Crystal & Space group & System & Functional & Remark & Result \\
\hline
Al4AsSb3 & Cm & (010) surface, 6.4 Å film & TPSS & doubtful: it includes the strain energy of another functional's geometry & surface energy per unit area 0.59 J m-2 \\
SrCu2O3 & Cmmm & - & DFT-LDA & doubtful: it includes the strain energy of another functional's geometry & enthalpy of formation -1.63 eV atom⁻¹ \\